diamond-cubic Ge [Fd-3m], Cr on Ge's site, at the measured lattice, charge 0, spin 1, about Td symmetry, nucleus: Cr with 4 Ge at 2.47 to 2.48 Å, part of the defect and with the most spin | r2SCAN on HSE06 geometries (remark: not checked against measurements; may be spin-contaminated) | eQV_zz/h at the ⁵³Cr nucleus 0.00 MHz